First-principles data

Within optB88-vdW//rev-vdW-DF2, CH3C(C)CCH2(ads) on Ru(0001) (remark: the same calculation in rev-vdW-DF2 missed its lab check) is found to have a formation energy w.r.t. CH4(g) + H2(g) of 3.84 eV. Within r2SCAN+rVV10//rev-vdW-DF2, COOH adsorbed on Rh(111) precovered with 9.9 CO per nm² (1.01 nm² cell) (remark: the same calculation in rev-vdW-DF2 missed its lab check on clean surfaces; the slab's lower magnetic state isn't used) is found to have a ΔE_form with H2O, CH4 and H2 gases as the energy reference of 1.78 eV and a ΔE_ads relative to the clean surface (positive = weaker adsorption) of 0.57 eV. one added water molecule (whole or as two hydroxyls) in amorphous In-Zn oxide (In:Zn = 1:5) (at a site beside a void where it rests at charge 0 as two hydroxyls, with O bonded to Zn at 1.98 Å, Zn at 2.01 Å, In at 2.25 Å, and O bonded to Zn at 1.98 Å, In at 2.24 Å, Fermi level at the conduction band minimum, against water vapour) was studied in HISS (remark: a learned potential made the glass; not checked against measurements, and a related check on crystals missed; without dispersion; one site in one model), where its defect formation energy, q = 0 equals -2.05 eV. cyclo[CH2CH2CH2CHCH2CH2CHCH] on the Si termination of IrSi(011) (axis setting b < a < c) was studied in r2SCAN+rVV10//rev-vdW-DF2 (remark: the same calculation in rev-vdW-DF2 missed its lab check), where its formation energy w.r.t. CH4(g) + H2(g) equals 6.09 eV. Within HISS, N on O's site in amorphous InGaZnO4 of low density (4.75 g/cm³) (at an O site originally bonded to Ga at 1.86 Å, Zn at 1.96 Å, Zn at 2.00 Å, Zn at 2.07 Å, Fermi level at the conduction band minimum, against ½N2 and ½O2) (remark: a learned potential made the glass; not checked against measurements, and a related check on crystals missed; one site in one model) is found to have a defect formation energy, q = +1 of 7.13 eV and a defect formation energy, q = -1 of 3.83 eV. Within HSE, a-In-Zn-O (In:Zn = 1:1) containing an O_i defect (at a site where it rests at charge 0 as a peroxide ion, with O bonded to Zn at 1.97 Å, In at 2.33 Å, In at 2.40 Å, and O bonded to In at 2.17 Å, Zn at 2.35 Å, In at 2.38 Å, Fermi level at the conduction band minimum, against ½O2) (remark: a learned potential made the glass; not checked against measurements, and a related check on crystals missed; one site in one model) is found to have a defect formation energy, q = 0 of 0.84 eV and a defect formation energy, q = -2 of -0.07 eV. Within r2SCAN+rVV10//rev-vdW-DF2, SiI on the Si-precovered (7.3 atoms nm⁻²), Si-terminated tetragonal MoSi2(112) surface (slab area 1.24 × 10⁻¹⁴ cm² per cell) (remark: the same calculation in rev-vdW-DF2 missed its lab check on clean surfaces; the surface itself rearranges; the layer rearranges into a lower form than its reference; an adsorbed state may be short-lived; the search may have missed a lower arrangement of the layer) is found to have a ΔE_form with SiH4, HI and H2 gases as the energy reference of -0.81 eV and a ΔE_ads relative to the clean surface (positive = weaker adsorption) of 0.43 eV. Within r2SCAN+rVV10//rev-vdW-DF2, Mo(321) with adsorbed cyclo-C(CH2CH3)(O)CHCHCHCHCH (remark: the same calculation in rev-vdW-DF2 missed its lab check) is found to have a ΔE_form with CH4, H2O and H2 gases as the energy reference of 5.26 eV. COOH(ads) on Co(0001) was studied in optB88-vdW//rev-vdW-DF2 (remark: the same calculation in rev-vdW-DF2 missed its lab check), where its ΔE_form with H2O, CH4 and H2 gases as the energy reference equals 1.37 eV. Within rev-vdW-DF2, CHCN adsorbed on Si-terminated NiSi2(111) (remark: this method missed its lab check) is found to have a ΔE_form with CH4, NH3 and H2 gases as the energy reference of 3.60 eV. ZrBr2 adsorbed on Si-terminated ZrSi2(021) (axes c < a < b) was studied in optB88-vdW//rev-vdW-DF2 (remark: the same calculation in rev-vdW-DF2 missed its lab check), where its formation energy E_f with respect to solid zirconium and gaseous HBr and H2 equals -4.73 eV. Within RPBE//rev-vdW-DF2, Mo/N-terminated β-Mo2N(001) with adsorbed Mo(NH3)(CO)4 (remark: the same calculation in rev-vdW-DF2 missed its lab check) is found to have a ΔE_f (vs. Mo(s), CH4(g), H2O(g), NH3(g), H2(g)) of 6.10 eV. surface-bound Ni(CH3N(CH3)CH2CHN(CH3)CH3) on the aluminum/nickel-terminated (110) facet of NiAl was studied in optB88-vdW//rev-vdW-DF2 (remark: the same calculation in rev-vdW-DF2 missed its lab check), where its formation energy referenced to solid Ni and gas-phase CH4, NH3 and H2 equals 5.20 eV. Within r2SCAN+rVV10//rev-vdW-DF2, Si/Ti-terminated Ti5Si3(0001) with adsorbed SiICH3 (remark: the same calculation in rev-vdW-DF2 missed its lab check; run without spin, with rev-vdW-DF2's change with spin added; the program warned about an electronic state) is found to have a formation energy (gas-phase reference states: CH4, SiH4, HI, H2) of -2.49 eV. an O-O dimer formed by self-trapped holes (peroxide, defect charge +2) in an amorphous oxide with cation ratio In:Ga:Zn = 1:2:1 (on atoms up to a few Å from an O site at the VB top, whose original bonds to Zn measured 1.89, 1.92 and 1.94 Å, Fermi level at the CB bottom, compared with the defect-free film) was studied in HSE06 (relaxed in HSE06) (remark: a learned potential made the glass; not checked against measurements, and a related check on crystals missed; one site in one model; includes a lasting rearrangement of the glass), where its defect formation energy, q = +2 equals 4.11 eV. a single Cl-for-O substitution in amorphous-phase Ga2O3 (in place of an O atom that had three Ga neighbors at 1.83, 1.91 and 1.92 Å, Fermi level at the bottom of the conduction band, with 1/2 Cl2 and 1/2 O2 as references) was studied in HSE06 (relaxed in HSE06) (remark: a learned potential made the glass; not checked against measurements; one site in one model), where its defect formation energy, q = +1 equals 3.24 eV. Within HSE, interstitial hydrogen near the interfaces of SiO2 with the two polar faces of GaN (3.4 Å into the amorphous SiO2 from interface 2, the N face, (000-1), of GaN against SiO2, bonded to 1 O at charge +1, bonded to 1 Ga at charge -1, Fermi level at the VBM of GaN, against H2 molecules) (remark: one site in one model; includes a wider rearrangement of the stack; not checked against measurements) is found to have a formation energy (q = -1) of 3.42 eV. an O vacancy near the interface of HfO2/SiO2 on Si(001) (2.6 Å into the amorphous SiO2 from interface 4, the lower (001) face of Si against SiO2, at a site bonded to 2 Si, Fermi level at the VBM of Si, against O2 molecules) was studied in HSE (remark: one site in one model; not converged with the cell's size; not checked against measurements), where its formation energy (q = +2) equals 7.07 eV and its formation energy (q = +1) equals 6.52 eV. Within HSE, interstitial F in amorphous Ga-Zn oxide (Ga:Zn = 1:1) (at a site where it rests at charge -1 as a fluoride ion, with F bonded to Ga at 1.89 Å, Zn at 2.07 Å, Fermi level at the conduction band minimum, against ½F2) (remark: a learned potential made the glass; not checked against measurements; one site in one model) is found to have a defect formation energy, q = -1 of -3.44 eV. Cl interstitial in amorphous In-Ga-Zn-O (In:Ga:Zn = 2:3:1) (site that at charge -1 holds Cl as chloride bridging three In cations at 2.48, 2.70 and 2.76 Å, Fermi energy at the conduction band bottom, half of one Cl2 molecule as reference) was studied in DD-PBE0 (remark: a learned potential made the glass; not checked against measurements; one site in one model), where its defect formation energy, q = -1 equals -1.12 eV. SiCl2CH2CHCH2 adsorbed on Ni-terminated δ-Ni2Si(100) (axes b < a < c) was studied in RPBE//rev-vdW-DF2 (remark: the same calculation in rev-vdW-DF2 missed its lab check), where its formation energy (gas-phase reference states: CH4, SiH4, HCl, H2) equals 0.69 eV. Within r2SCAN+rVV10//rev-vdW-DF2, NHN(ads) on Ir(111) (remark: the same calculation in rev-vdW-DF2 missed its lab check) is found to have a formation energy w.r.t. NH3(g) + H2(g) of 1.68 eV. Within optB88-vdW//rev-vdW-DF2, ring-C6 adsorbed on Co/Si-terminated CoSi(100) (ring-C6: a ring of bare carbon atoms) (remark: the same calculation in rev-vdW-DF2 missed its lab check; the surface itself rearranges) is found to have a formation energy w.r.t. CH4(g) + H2(g) of 12.48 eV. Ti* on Si-terminated C54-TiSi2(111) (Si precoverage 8.8 nm⁻²) (slab area 1.36 × 10⁻¹⁴ cm² per cell) was studied in optB88-vdW//rev-vdW-DF2 (remark: the same calculation in rev-vdW-DF2 missed its lab check on clean surfaces), where its formation energy with solid elemental Ti as reference equals -0.58 eV and its ΔE_ads relative to the clean surface (positive = weaker adsorption) equals -0.36 eV. O-vacancy defect near the interface of an amorphous ZrO2 film on amorphous Al2O3 (in a-ZrO2 1.8 Å from interface 1, at a site bound to 4 Zr, Fermi energy at the a-ZrO2 valence-band edge, against the isolated O2 molecule) was studied in HSE (remark: one site in one model; not checked against measurements), where its formation energy (q = +1) equals 1.07 eV and its formation energy (q = 0) equals 5.62 eV. Al/Rh-terminated RhAl(110) with adsorbed CH3CNCH2 was studied in optB88-vdW//rev-vdW-DF2 (remark: the same calculation in rev-vdW-DF2 missed its lab check), where its ΔE_form with CH4, NH3 and H2 gases as the energy reference equals 3.40 eV. Within r²SCAN, a Ga vacancy near the interface of Al2O3 on GaN(0001) (6.1 Å into the GaN from interface 1, the Ga face, (0001), of GaN against Al2O3, at a site bonded to 4 N, Fermi level at the VBM of GaN, against α-Ga) (remark: one site in one model; not checked against measurements) is found to have a formation energy (q = 0) of 7.45 eV, a formation energy (q = -1) of 8.42 eV, a formation energy (q = -2) of 9.79 eV and a formation energy (q = -3) of 11.53 eV. a substitutional H on an O site in amorphous indium gallium oxide (In/Ga = 1/5) (site mean, E_F set to the CBM, μ values = ½E(O2) and ½E(H2)) was studied in DD-PBE0 (remark: a learned potential made the glass; not checked against measurements; some of its traps are shallow in r2SCAN, and may ionise in a larger cell), where its defect formation energy, q = -1 equals 4.11 eV. Within r2SCAN+rVV10//rev-vdW-DF2, adsorbed Ta(CH3CH(CH2)CH3)Cl4 on the aluminum-terminated (110) surface of Al3Ta (remark: the same calculation in rev-vdW-DF2 missed its lab check) is found to have a formation energy referenced to solid Ta and gas-phase CH4, HCl and H2 of -2.65 eV. interstitial Cl in amorphous In-Ga-Zn oxide (In:Ga:Zn = 2:1:2) (at a site where it rests at charge -1 as a chloride ion, with Cl bonded to Zn at 2.42 Å, In at 2.62 Å, In at 2.72 Å, Zn at 2.84 Å, Fermi level at the conduction band minimum, against ½Cl2) was studied in HSE (remark: a learned potential made the glass; not checked against measurements; one site in one model), where its defect formation energy, q = -1 equals -0.88 eV. Within DD-PBE0, O interstitial in amorphous In-Ga-Zn-O (In:Ga:Zn = 1:1:2) (at a site where it rests at charge 0 as a peroxide ion, with O bonded to Ga at 2.14 Å, Zn at 2.16 Å, In at 2.22 Å, and O bonded to Ga at 1.91 Å, Zn at 2.10 Å, Zn at 2.11 Å, Fermi level at the conduction band minimum, against ½O2) (remark: a learned potential made the glass; not checked against measurements, and a related check on crystals missed; a single hole may be bound too weakly; one site in one model) is found to have a defect formation energy, q = -1 of 0.33 eV. Within r²SCAN, an O vacancy near the interface of monoclinic HfO2(001) on amorphous SiO2 (0.5 Å into the monoclinic HfO2 from interface 2, at a site bonded to 2 Hf + 1 Si, Fermi level at the VBM of monoclinic HfO2, against O2 molecules) (remark: one site in one model; not checked against measurements) is found to have a formation energy (q = 0) of 6.23 eV, a formation energy (q = -1) of 10.61 eV and a formation energy (q = -2) of 15.57 eV.